formula & case & theory & remark & result \\
\hline
Cu(111) (clean surface) & surface Cu atom (bonded to 9 Cu, and to 2 Si of the adsorbate; 0.1 Å above the adsorbate-free surface's top heavy atom) beside intact adsorbed Si2H6, adsorbed at a surface density of 1.14 × 10¹⁴ per cm² & RPBE ΔSCF on r²SCAN+rVV10 geometries & its lab check passed, but had no case like this; partly dissociated, with a bond stretched by over 18%; at best metastable, as a reacted form is lower & Cu 2p3/2 core-electron binding energy (CEBE) from E$_F$ on a scale anchored to one measured line 933.50 eV; Cu 2p3/2 core-level shift with respect to the substrate line 0.69 eV \\
gaseous (N,N'-diisopropylacetamidinato)copper dimer ([Cu(iPr-amd)]2) & Cu atom (bonded to 2 N; one of 2 alike), molecule in isolation & HSE06 ΔSCF on r²SCAN+rVV10 geometries & its lab check passed, but lacked some of these elements; its calibration, in a metal, may not carry over; less sure for a transition metal in a compound & Cu 2p3/2 photoelectron peak position on a vacuum-referenced binding-energy scale calibrated with one experimental line 937.54 eV \\